DFT results

[r2SCAN+U] Cu2O(SO4) (copper oxysulfate) [P4_32_12]: density = 4.58 g/cm³ [observed: Cu2O(SO4) (dolerophanite, C2/m): density 4.171 g/cm³ (298 K, X-ray diffraction)]